DFT results

Ge(111), with one H on each top Ge atom, etch step (*Ge)GeH3 + H(g) → *Ge• + GeH4(g) (H• breaking the last Ge-Ge back bond), 1.25 nm² cell by RPBE//r²SCAN+rVV10 (remark: not checked against measurements) => energy of reaction between the separated reactants and the separated products -1.41 eV, final-state energy before desorption, relative to the separated reactants -1.32 eV, desorption energy of the gaseous reaction product -0.08 eV
reaction Hf(N(CH3)2)2(Cp)* → Hf(N(CH3)2)(Cp)* + N(CH3)2* on Si-terminated HfSi(210) (axes b < c < a) by rev-vdW-DF2 (remark: this method puts whole depositions too far uphill) => ΔE<sub>r</sub> (each adsorbed species calculated separately) 0.41 eV
reaction Co(EtCp)2* → Co(cyclo[C(CHCH3)CHCHCHCH])(EtCp)* + H* on Co(0001) by rev-vdW-DF2 (remark: this method puts whole depositions too far uphill; an adsorbate's ring lies on the surface, and has nearly left its metal) => ΔE<sub>r</sub> (each adsorbed species calculated separately) -0.95 eV
reaction AlCpCl* → AlCl* + (Cp)* on Al-terminated D023-ZrAl3(110) by r²SCAN+rVV10//rev-vdW-DF2 (remark: this method puts whole depositions too far uphill) => ΔE<sub>r</sub> (each adsorbed species calculated separately) 0.21 eV
loss of one H atom from adsorbed RuO<sub>3</sub>(OH) to the Al/Ru-terminated RuAl(110) surface, leaving RuO<sub>4</sub>* and H* by RPBE//rev-vdW-DF2 (remark: this method puts whole depositions too far uphill) => ΔE<sub>r</sub> (each adsorbed species calculated separately) -0.29 eV
amorphous SrTiO3, reaction Sr-O + H2 → Sr-H + H-O of one molecule with one Sr-O bond, at one 2.59 Å bond picked as typical, with the attacked Sr bonded to 7 O, and the leaving O to 1 Ti and 3 Sr at angles of 89°, 97° and 110° to the bond by rev-vdW-DF2 on r²SCAN+rVV10 geometries (remark: the same calculation in r2SCAN+rVV10 missed its lab check on reaction energies; a learned potential made the glass; other bonds change too; the search is unsure in glasses with a metal; reducing the cations instead may be far more favourable; the attacked bond doesn't fully break) => ΔE<sub>r</sub> with respect to the isolated gas molecule and the empty glass host (exothermic if < 0) 1.27 eV
*HCOOH → *CHOH + *O on CO*-precovered Ru(10-15), 8.9 CO* nm⁻², A = 1.35 nm² by optB88-vdW//rev-vdW-DF2 (remark: not checked against measurements; the layer rearranges into a higher form than its reference, and a lower one may exist; the search may have missed a lower arrangement of the layer) => ΔE<sub>r</sub> (each adsorbed species calculated separately) 0.39 eV
reaction Ti(C6H6)* → Ti(cyclo[CCHCHCHCHCH])* + H* on Si/Ti-terminated C54-TiSi2(131) (axes a < b < c) by optB88-vdW//rev-vdW-DF2 (remark: this method puts whole depositions too far uphill) => ΔE<sub>r</sub> (each adsorbed species calculated separately) 0.42 eV
reaction CH<sub>3</sub>CH<sub>2</sub>I* → CH<sub>3</sub>CHI* + H* on Ir(111) precovered with 1.9 hfac per nm², 1.61 nm² cell, hfac: hexafluoroacetylacetonate by r²SCAN+rVV10//rev-vdW-DF2 (remark: not checked against measurements) => ΔE<sub>r</sub> (each adsorbed species calculated separately) 0.02 eV
surface reaction CH<sub>3</sub>C(CH<sub>3</sub>)NCH_ads → CH<sub>3</sub>C(CH<sub>2</sub>)NCH_ads + H_ads on NiSi(010) terminated by both Ni and Si atoms (axis convention b < a < c) by optB88-vdW//rev-vdW-DF2 (remark: not checked against measurements) => ΔE<sub>r</sub> (each adsorbed species calculated separately) -0.23 eV
surface reaction SiH<sub>4</sub>* + I* ⟶ SiH<sub>3</sub>* + HI* on the Si/Ti-terminated Ti<sub>5</sub>Si<sub>3</sub>(0001) slab by RPBE//rev-vdW-DF2 (remark: not checked against measurements; the program warned about an electronic state) => ΔE<sub>r</sub> (each adsorbed species calculated separately) 2.31 eV
bare GaP(110), etch step (*P)2(*PF)GaF → the surface without it + GaF(g) (GaF leaving; once the site has reacted with 1 F2), 1.25 nm² cell by r²SCAN+rVV10 (remark: not checked against measurements; it's only for a move to another site) => surface reaction energy before product desorption 1.95 eV